Calculated properties

compound; symmetry; system; theory; remark; result
orthorhombic (Pca2_1) Hf₀.₅Zr₀.₅O₂(001) ferroelectric capacitor with O-terminated IrO₂(100) electrodes at zero bias; -; 8 cation planes thick, ordered alloy, rutile IrO2 strained to fit the film, abrupt single-domain model, polarization counted from cubic fluorite, with 1/2 O removed and 1/2 F added for each outermost cation at its top interface; LDA on r2SCAN+rVV10 geometries; "not checked against measurements; an electrode reconstructed"; "difference between the polarities in the two interfaces' mean electron barrier (polarized up minus down) 0.56 eV; energy difference between the polarities (polarized up minus down) 0.32 J/m²"
wurtzite AlN; P63mc; Ga on Al's site next to S on N's site, in its lowest form at each charge; HSE06 hybrid DFT; not checked against measurements; "transition level above the valence band top at a hydrostatic volume change of -1.5% (+1/0) 5.219 eV; transition level above the valence band top at a hydrostatic volume change of +1.5% (+1/0) 5.113 eV; transition level above the valence band top at -2% biaxial strain in the (001) plane (+1/0) 5.348 eV; transition level above the valence band top at +2% biaxial strain in the (001) plane (+1/0) 4.947 eV; transition level above the valence band top at -1% strain under uniaxial stress along [100] in the most favourable orientation (+1/0) 5.206 eV; transition level above the valence band top at +1% strain under uniaxial stress along [100] in the most favourable orientation (+1/0) 5.126 eV"
thermal ALD of Ni on Ni(111) from Ni(Me-amd)2, then HCHO; -; doses: 10 Pa for 2 s then 100 Pa for 10 s, with 5 s purges, Me-amd: N,N'-dimethylacetamidinate; a mean-field microkinetic model on RPBE//rev-vdW-DF2 (worse than guessing on published processes); "this model missed its lab check; the model has no sink for the precursor's carbon, so any that stays limits growth; no growth of Ni, with solid C favoured; that may be false, as this functional puts deposition too far uphill"; net Ni growth per cycle (100 °C) 0.00 atoms/nm²
an extra Li atom in amorphous Ti42Si8N50; -; relaxed from the largest voids, mean over sites; PBEsol on r2SCAN geometries; "the same calculation in r2SCAN missed its lab check; a learned potential made the glass; the glass settled further at some sites; single hops understate the barrier to diffusion"; "barrier of the easiest single hop 1.30 eV; solution energy at the easiest hop's saddle (against bulk Li) 0.19 eV"
amorphous In-Ga-Zn oxide (In:Ga:Zn = 5:1:3); -; "Zn atom (neighbours O at 1.93, 1.96, 2.02 and 2.07 Å; nearest metal Zn at 3.00 Å; 3.52 Å from the defect) at interstitial H (charge +1; as a hydroxyl; nearest metals Zn at 2.4 Å, Ga at 2.4 Å, In at 2.4 Å, In at 2.5 Å and Zn at 2.6 Å)"; r2SCAN meta-GGA; "such values missed their lab check; a learned potential made the glass; the sign means little, as η is near 1"; "quadrupole coupling C_Q of ⁶⁷Zn -25.7 MHz; field-gradient asymmetry η 0.90"
gas-phase ligand exchange NbH3Cp2 + SiH2Cl2 → NbH2Cp2Cl + SiH3Cl; -; -; PW6B95-D3(BJ)//ωB97X-D3(BJ); not checked against measurements; reaction enthalpy at 298 K 10.9 kJ/mol
gaseous Ti(CH3CH(CH3)O)3(CH3C(CH3)O); -; -; ωB97X-D3(BJ); -; dipole moment 2.25 D
[Mn(H₂O)₆]³⁺ + H₃SiO₄⁻ ⇌ [Mn(H₃SiO₄)(H₂O)₅]²⁺ + H₂O in water; -; ligand, in any protonation state: silicate; r2SCAN-D4/SMD//B3LYP-D4 with no outer waters; "the same calculation in ωB97M-V/SMD missed its lab check; the method's mean absolute error on like measurements is 10.1 log units"; log10 of the binding constant at 25 °C 28.1
amorphous Al2O3 with 7.2 F per nm²; -; ligand transfer F* + Zn(CH3)2 → CH3* + ZnF(CH3), which hands CH3 to a top Al atom (originally bonded to 2 O and 2 F), 1.11 nm² cell; rev-vdW-DF2//r2SCAN+rVV10; "not checked against measurements; one patch of a glass that a learned potential made; the surface is metastable, as it has a lower form"; "adsorption energy before reaction (negative if bound) -0.44 eV; reaction energy (from the separated reactants to the separated products) 0.66 eV; reaction energy (from the separated reactants to the adsorbed products, before desorption) -0.76 eV; desorption energy of the gaseous product 1.42 eV"
beta-Si₃N₄; -; technetium replacing silicon, total magnetization (μB): 1 for q = -2, 0 for q = -3, metastable minimum for q = -3; HSE06 hybrid DFT; "one charge is never the lowest (negative U); a lower electronic state was found; such energies were too low in their lab check"; "vertical photoionization energy (electron release from charge -3) 1.06 eV; vertical emission energy if radiative (hole capture at charge -3) 4.71 eV"
cubic CoSi; #198; free-standing (100) slab, 1.75 nm thick,, 32 atomic layers thick, Co/Si termination on both sides, each cut 0.87 Å above the adjacent Co/Si layer, ordered H adsorption on the top side at a coverage of 5.2 atoms/nm²; r2SCAN meta-GGA; "this method missed its lab check on elements' work functions; magnetic here, unlike the bulk, perhaps spuriously"; work function (mean of the top and bottom faces) 4.48 eV
Si₀.₅Ge₀.₅(100)-(2×1) with the single dangling bond of every dimer atom passivated by H; -; band of the bend of GeH bonded to Ge and two Si (2 modes per cell) at the reacting site after the step Si-H* + Hf(NEtMe)4 → Si-Hf(NEtMe)3* + HNEtMe, simulation cell of 1.2 nm²; DFT (PBEsol); "not checked against measurements; one random arrangement of the alloy; the product may have lower forms; rough, from few k-points"; infrared intensity (per cell, summed over both in-plane directions) 1100 km/mol
the gas-phase ligand exchange MoH2Cl3 + BH3 → MoH3Cl2 + BH2Cl; -; -; PBE0-D3(BJ)//ωB97X-D3(BJ); not checked against measurements; reaction enthalpy at 298 K 0.5 kJ/mol
aqueous-phase Si–N bond scission by H₃PO₄ + H₃O⁺ in the SiCN model cluster Si(CH₃)(OH)₂-NHSiH₃; -; associative mechanism, 3 additional explicit waters, preformed etchant complex at 1 mol/L; r2SCAN-D4/SMD//B3LYP-D4; this method missed its lab check; "Gibbs energy of the reactant complex relative to the separated reactants (25 °C) 2.5 kJ/mol; Gibbs energy of the first transition state relative to the separated reactants (Si-O forms, 25 °C) 38.6 kJ/mol; Gibbs energy of the intermediate relative to the separated reactants (adduct, 25 °C) 8.9 kJ/mol; Gibbs energy of the product complex relative to the separated reactants (25 °C) -53.3 kJ/mol"
O₂* dissociation to 2 O* on Ir(211) + 1.6 hfac/nm²; -; 1.82 nm² cell, hfac: hexafluoroacetylacetonate; r2SCAN+rVV10//rev-vdW-DF2; "the same calculation in rev-vdW-DF2 missed its lab check on clean surfaces' barriers; any barrier to entering the layer is left out"; energy of the transition state relative to the gas-phase reactant -2.74 eV
α-cristobalite SiO2(101) with 4.9 single silanols per nm²; -; band of the O-H stretch of OH bonded to Hf and Sn (one mode per cell) at the reacting site after the step Sn-O-H* + HfCl4 → Sn-O-HfCl3* + HCl (earlier: SnCl4 binds at O-H and loses Cl as HCl, then H2O replaces the grafted group's Cl with OH, releasing HCl (three times)), 1.6 nm² cell; r2SCAN+rVV10; "not checked against measurements; the product may have lower forms"; infrared intensity (per cell, field normal to the surface) 0.2 km/mol